DFT results

B2 O4 Zn1 (C2/c) by r2SCAN meta-GGA → E_f -2.29 eV per atom
Ge2 Ti2 V1 Zr1 (P-4m2) by HSE06 hybrid DFT → E_f -0.53 eV per atom
As1 Ga2 N2 Sb1 (P3m1) by SOGGA → E_f 0.18 eV per atom
HgCd3SeTe3 (P3m1) by PBEsol+D3 → E_f -0.27 eV per atom
Ge3 Se1 Te2 (C2/c) by r2SCAN meta-GGA → E_f -0.03 eV per atom
S2 Sb1 Sc1 (P1) by DFT-LDA (remark: doubtful: it includes the strain energy of another functional's geometry) → E_f -1.33 eV per atom
Li1 S2 Sc1 (R3m) by r2SCAN meta-GGA → E_f -1.99 eV per atom
Ba4 Mg1 S5 (R-3m) by GGA-PBEsol → E_f -1.95 eV per atom
H1 La1 Se1 Te1 (Pm) by PET-MAD-S 1.6+D3(BJ) (machine-learned potential) → E_f -1.25 eV per atom
P1 Pt1 Sc1 (P-6m2) by HSE06 hybrid DFT → E_f -1.40 eV per atom
O6 Sr2 V1 W1 (Fm-3m) by GGA-PBEsol (remark: not the ground state) → E_f -2.72 eV per atom
As3 P1 Si1 Sn1 Zn2 (P1) by DFT-LDA (remark: doubtful: it includes the strain energy of another functional's geometry) → E_f -0.17 eV per atom